First-principles data

TiNbCGe (space group R3m) was studied in PET-MAD-S 1.6 (machine-learned potential), where its lowest q = 0 optical phonon frequency ν_opt (minus sign if imaginary) equals 113.6 cm-1.
rock-salt PbTe (+2% biaxial strain in the (001) plane, other dimensions held) was studied in LDA, where its calculated energy band gap equals 0.61 eV. In experiments on unstrained PbTe (cubic, Fm-3m), the band gap is 0.31 eV (298 K).
Within r2SCAN, ScYO₃ (space group R-3) is found to have a volume of 13.0 Å³ per atom.
PdAuSb (space group P4/nmm) was studied in LDA, where its volume equals 20.1 Å³ per atom.
Within r2SCAN, MgFBr (space group P6₃/mmc) (-1.2% uniaxial strain along [1-100]) is found to have a CBM effective mass of 0.39 m0.
Within MACE-MPA-0 (machine-learned potential), CoCuIn (space group P3m1) (-1% biaxial strain in the (0001) plane) is found to have an E(ε) − E(0) of 2.442 meV per atom and a mean in-plane stress σ∥ (positive = tensile) of -2.763 GPa.
NaLaHf₂O₆ (space group Fm-3m) was studied in r2SCAN (remark: doubtful), where its volume equals 13.7 Å³ per atom.
Within MACE-MPA-0 (machine-learned potential), Sr2AgTlO4 (space group P4/mmm) is found to have a volume of 19.7 Å³ per atom.
Within PET-OMat-S (machine-learned potential), ordered Ta₀.₄Nb₀.₆N (space group R-3m) is found to have a volume of 11.0 Å³ per atom.
Within PBEsol, CoMnCSe (space group Pmn2₁) (on the lattice of CoMnCTe) is found to have a magnetic moment per atom of 0.61 Bohr magnetons per atom.
ordered Ga₀.₅Al₀.₅As₀.₅Sb₀.₅ (space group P3m1) was studied in MACE-MPA-0 (machine-learned potential), where its elastic stiffness constant C44 equals 24.59 GPa.
Within PBEsol, Sn₃Si₂C₃ (space group Pm) (on the lattice of Ge3Si2C3) is found to have an average DOS within approximately ±0.2 eV of the Fermi level of 0.087 states/eV per atom.
Within LAK, Hf2GeSiO8 (space group C2/m) is found to have a hole effective mass (harmonic mean over directions) of 1.765 m0.
MoWO₅ (space group Cmmm) was studied in PBEsol, where its formation energy per atom equals -1.90 eV atom⁻¹.
LiPb₂O₆I (space group Fm-3m) (-1.5% biaxial strain in the (111) plane) was studied in AM05 (remark: doubtful), where its hole effective mass (harmonic mean over directions) equals 1.760 m0.
Al3B5C (space group Amm2) (-3% biaxial strain in the (001) plane) was studied in PET-OMAD-S (machine-learned potential), where its E(ε) − E(0) equals 21.68 meV per atom and its mean in-plane stress σ∥ (positive = tensile) equals -14.78 GPa.
Within PBEsol, CuPt-ordered In₀.₅Ga₀.₅P is found to have a volume of 22.7 Å³ per atom.
Within rev-vdW-DF2, InBNAs (space group P3m1) is found to have an average DOS within approximately ±0.2 eV of the Fermi level of 0.404 states/eV per atom.
RbNaO (space group P4/nmm) was studied in PBEsol, where its formation energy per atom equals -0.86 eV atom⁻¹.
Within r2SCAN, Zn₂As₂O₇ (space group C2/m) is found to have a hole effective mass (harmonic mean over directions) of 1.584 m0.
Within BLYP, Li₃Ag (space group Fm-3m) (+1.6% biaxial strain in the (001) plane) is found to have an average DOS within approximately ±0.2 eV of the Fermi level of 0.373 states/eV per atom, a mean Fermi speed of 7.617 10⁵ m/s, an E(ε) − E(0) of 0.509 meV per atom and a mean in-plane stress σ∥ (positive = tensile) of 0.261 GPa.
Ba₂FeTaO₆ (space group P4/mmm) (-3% biaxial strain in the (001) plane) was studied in PET-OMat-S (machine-learned potential) (remark: not the ground state), where its E(ε) − E(0) equals 26.17 meV per atom and its mean in-plane stress σ∥ (positive = tensile) equals -10.60 GPa.
ordered Sn₀.₅Si₀.₅O₂ (space group I4₁md) (on the lattice of GeSiO4) was studied in PBEsol, where its static relative permittivity equals 12.3.
YAlN2 (space group R-3m) was studied in PBEsol, where its static relative permittivity equals 34.2.
TiGeO₄ (space group Cmmm) (+2% biaxial strain in the (100) plane) was studied in PW91, where its volume equals 10.6 Å³ per atom.
Cr4ZnSiC2 (space group P-6m2) (+1.6% biaxial strain in the (0001) plane) was studied in r2SCAN, where its calculated energy band gap equals 0.00 eV.
NbTi₂Si₂Ge (space group P2/m) (+4.5% biaxial strain in the (001) plane) was studied in PBEsol, where its average DOS within approximately ±0.2 eV of the Fermi level equals 0.597 states/eV per atom, its E(ε) − E(0) equals 41.08 meV per atom and its mean in-plane stress σ∥ (positive = tensile) equals 9.339 GPa.
Within PBE+D3(BJ), WMoS3Se (space group P3m1) (remark: without LO-TO splitting) is found to have a highest phonon wavenumber at q = 0 (without LO–TO splitting) of 443 cm-1.
ScInGaN₃ (space group P-3m1) was studied in PET-OMAD-S (machine-learned potential) (remark: without LO-TO splitting), where its highest phonon wavenumber at q = 0 (without LO–TO splitting) equals 643 cm-1.
MgLa₆Al (space group P4/mmm) was studied in PBEsol, where its elastic stiffness constant C33 equals 58.83 GPa and its elastic stiffness constant C44 equals 25.23 GPa.
Within PBE, KGdIr2S6 (space group P4/mmm) (at 2 GPa) is found to have a unit-cell parameter a of 4.574 Å, a unit-cell parameter c of 9.591 Å, a density of 6.399 g/cm³, a mean nearest-neighbour distance of 2.499 Å, a minimum first-shell distance around Gd of 2.954 Å and a distance from gadolinium to the furthest atom in its first coordination sphere of 3.234 Å.
Within PBEsol, 24R-SiC (space group R3m) (-1.5% biaxial strain in the (0001) plane) is found to have a unit-cell parameter a of 3.035 Å, a unit-cell parameter c of 60.64 Å, a density of 3.304 g/cm³, a mean nearest-neighbour distance of 1.866 Å, a minimum first-shell distance around Si of 1.865 Å and a distance from silicon to the furthest atom in its first coordination sphere of 1.890 Å. In the lab, unstrained SiC (21R, R3m) shows a = 3.08, c = 52.89 Å. In the lab, unstrained SiC (4H, P63mc) shows a density of 3.2 g/cm³.